DFT results

r²SCAN+rVV10 gives the reaction Zr(SCH3)3* + CH3SH(g) → Zr(SCH3)4* + H* (on O) at a top Zr atom (originally bonded to 6 O) on bare monoclinic ZrO2(-111) (1.33 nm² cell) (remark: not checked against measurements; a state may be metastable) a reaction energy of ligand uptake of -0.92 eV.
HSE06-D3(BJ)//r²SCAN+rVV10 predicts that the reaction Sn(CH3COO)* + F* + CH3COOH(g) → Sn(CH3COO)2* + HF(g) at a top Sn atom (originally bonded to 6 F) on SnF4 surface with (001) orientation (1.65 nm² supercell) (remark: not checked against measurements) has a reaction energy of ligand uptake of 0.15 eV.
RPBE//r²SCAN+rVV10 gives the reaction Zr* + en(g) → Zr(en)* (en = ethylenediamine) at a top Zr atom (originally bonded to 6 F) on β-ZrF4(100) surface (1.54 nm² supercell) (remark: not checked against measurements) a reaction energy of ligand uptake of -1.10 eV.
r²SCAN+rVV10 predicts that the reaction Hf(hfac)2* + F* + Hhfac(g) → Hf(hfac)3* + HF(g) at a top Hf atom (originally bonded to 6 F) on HfF4 surface with (-111) orientation (1.78 nm² supercell) (remark: not checked against measurements; a state may be metastable) has a reaction energy of ligand uptake of 0.28 eV.
rev-vdW-DF2//r²SCAN+rVV10 gives the reaction Pd* + Cl* + H2O(g) → Pd(OH)* + HCl(g) at a top Pd atom (originally bonded to 4 Cl) on α-PdCl2(110) surface (1.55 nm² supercell) (remark: not checked against measurements) a reaction energy of ligand uptake of 0.78 eV.
r²SCAN+rVV10 predicts that the reaction Al* + F* + CH3OH(g) → Al(OCH3)* + HF(g) at a top Al atom (originally bonded to 3 F and 3 O) on fluorinated α-Al2O3(0001) with 10.2×10¹⁴ F/cm² (reconstructed surface, 1.37 nm² cell) (remark: not checked against measurements; the surface has many rebuilt forms, and lower ones may exist) has a reaction energy of ligand uptake of -0.50 eV.
RPBE//r²SCAN+rVV10 gives the reaction Ti(dmae)* + Hdmae(g) → Ti(dmae)2* + H* (on O) (dmae = 2-dimethylaminoethoxide) at a top Ti atom (originally bonded to 5 O) on bare anatase TiO2(101) (1.55 nm² cell) (remark: not checked against measurements; crowded by its periodic images) a reaction energy of ligand uptake of 0.62 eV.
rev-vdW-DF2//r²SCAN+rVV10 predicts that the reaction CaCl2* + NH3(g) → CaCl2(NH3)* at a top Ca atom (originally bonded to 5 O) on pristine CaO(100) surface (1.37 nm² supercell) (remark: not checked against measurements; a state may be metastable) has a reaction energy of ligand uptake of -0.14 eV.